Simulation summary

Crystal; Functional; Remark; Thermochemical threshold energy at 0 K [eV]
gas-phase dissociative ionization e⁻ + CoCp → Co + Cp⁺ + 2 e⁻; ωB97M-V//ωB97X-D3(BJ); "not checked against measurements; unsure, as CCSD(T) disagrees"; 11.39
the gas-phase dissociative electron attachment e⁻ + SnMe(NMe2) → SnMe⁻ + NMe2; CCSD(T)//ωB97X-D3(BJ); not checked against measurements; 1.90